DFT results

orthorhombic ZnPd₁₄As (No. 38) by OFR2 → density of electronic states g(E) within roughly 0.4 eV on either side of the Fermi level 1.119 states/eV per atom
tetragonal SnAl₂Ag₉ (No. 123), neutral Ag-site vacancy (V_Ag) (site 2 of 4), calculated in a cell of 24 atoms by r²SCAN → density of electronic states g(E) within roughly 0.4 eV on either side of the Fermi level 0.307 states/eV per atom
tetragonal Al₅Co (No. 140), neutral Co-on-Al antisite defect (Co_Al) (9-fold site), calculated in a cell of 24 atoms by HSE06 → density of electronic states g(E) within roughly 0.4 eV on either side of the Fermi level 0.287 states/eV per atom
orthorhombic RuTaB (No. 51), Nb dopant on a Ta site (Nb_Ta) (11-fold site), substituted fraction x = 1/12 by HSE06 (remark: doubtful: the cells may differ in a second way, such as a distortion that only some of them made, so their differences needn't come from the stated change) → density of electronic states g(E) within roughly 0.4 eV on either side of the Fermi level 0.291 states/eV per atom